Calculations on an N vacancy near the interface of SiO2 on Si3N4 (model 2) (4.9 Å deep in the a-Si3N4 layer measured from interface 2, bonded to 3 Si) with DFT-HSE06 (remark: one site in one model; a metastable level; not converged with the cell's size; this method missed its lab check) yield a transition level above valence band of amorphous Si3N4 (+1/0) of 2.68 eV, a transition level below conduction band of amorphous Si3N4 (+1/0) of 1.76 eV, a transition level above valence band of amorphous SiO2 (+1/0) of 5.29 eV, a transition level below conduction band of amorphous SiO2 (+1/0) of 2.18 eV, a transition level above valence band of amorphous Si3N4 (0/-1) of 2.08 eV and a transition level below conduction band of amorphous Si3N4 (0/-1) of 2.37 eV.